Simulation summary

| Crystal | Symmetry | System | Functional | Remark | Seebeck coefficient S at T = 300 K and doping concentration 1e+18 cm⁻³ [μV K⁻¹] | Seebeck coefficient S at T = 300 K and doping concentration 1e+19 cm⁻³ [μV K⁻¹] | Seebeck coefficient S at T = 300 K and doping concentration 1e+20 cm⁻³ [μV K⁻¹] | Seebeck coefficient S at T = 300 K and doping concentration 1e+21 cm⁻³ [μV K⁻¹] |
|---|---|---|---|---|---|---|---|---|
| S2Se | C2 | holes | r2SCAN + spin-orbit coupling | - | 549 | 352 | 165 | 54 |
| bismuth magnesium vanadium oxide BiMgVO5 | P2_1/c | electron carriers | HSE06 + spin-orbit coupling | - | -724 | -526 | -328 | -130 |
| GaLaOS2 | Pbcm | holes | r2SCAN + spin-orbit coupling | - | 625 | 426 | 228 | 49 |
| Ag3FO4Se | P-43m | holes | r2SCAN + spin-orbit coupling | The undoped crystal's own electrons and holes change the coefficient by 10 μV/K or more up to 10¹⁸ per cm³ at 600 K and up to 10²⁰ at 900 K, and the second set's often at heavier doping and lower temperature too. Those values, of which some even have their sign reversed, hang on the gap, and on giving electrons and holes the same relaxation time. r2SCAN usually makes a gap too narrow. HSE06 gives these bands a gap of 1.97 eV | 672 | 475 | 281 | 122 |
| As2BaCa2O8 | R-3 | holes | r2SCAN + spin-orbit coupling | The holes are so heavy that they may hop rather than move in bands, which the calculation assumes | 808 | 609 | 412 | 219 |
| hafnium palladium silicide HfPdSi | Pnma | electron carriers | r2SCAN + spin-orbit coupling | The undoped crystal's own electrons and holes change the coefficient by 10 μV/K or more up to 10²⁰ per cm³ at 300 K, up to 10²⁰ at 600 K and up to 10²¹ at 900 K, and the second set's often at heavier doping and lower temperature too. Those values hang on the overlap, and on giving electrons and holes the same relaxation time. HSE06 gives these bands no gap | -1 | -3 | -19 | -38 |
| pyrostilpnite (Ag3S3Sb) | - | electron carriers | HSE06 + spin-orbit coupling | - | -558 | -363 | -189 | -68 |
| zinc aluminum telluride ZnAl2Te4 | I-4 | holes | HSE06 + spin-orbit coupling | - | 483 | 293 | 130 | 40 |
| barium lanthanum copper oxide BaLaCuO3 | Cmcm | electron carriers | r2SCAN + spin-orbit coupling | - | -623 | -425 | -226 | -56 |
| zirconium nickel antimonide Zr3Ni3Sb4 | I-43d | holes | HSE06 + spin-orbit coupling | - | 622 | 424 | 234 | 82 |
| barium calcium phosphide BaCa2P2 | P-3m1 | electron carriers | HSE06 + spin-orbit coupling | - | -528 | -332 | -150 | -40 |
| strontium tantalum oxide SrTa2O6 | C2/m | holes | r2SCAN + spin-orbit coupling | - | 663 | 466 | 282 | 148 |